- NbWSe4 (space group P-6m2): rev-vdW-DF2 computed electronic band gap 0.00 eV
- InBiOTe (space group P4/nmm): DFT-PBEsol volume 23.4 Å^3/atom